Calculated properties

r²SCAN gives migration of the manganese interstitial in tetragonal Nb$_{4}$N$_{3}$ (I4/mmm) a Bader charge on Mn in the most stable configuration of -0.97 e, a local magnetic moment on Mn in the most stable configuration of 0 μB, a ΔV$_{rel}$ (ground state) of 12.2 Å^3 and a minimum Mn-Nb distance in the ground state of 2.21 Å.